DFT results

GGA-PBEsol run on CoSi2 (Fm-3m), randomly placed interstitial C atoms, 2.9 per 100 lattice sites, begun on the site that a learned potential chose (remark: the interstitials may not be on their most stable site; not fully relaxed) finished: typical nearest-neighbour C–C separation = 4.87 Å, typical nearest-neighbor distance from C to Co = 2.03 Å, typical nearest-neighbor distance from C to Si = 2.01 Å, typical nearest-neighbour Co–Co separation = 3.69 Å, typical nearest-neighbor distance from Co to Si = 2.24 Å, typical nearest-neighbour Si–Si separation = 2.59 Å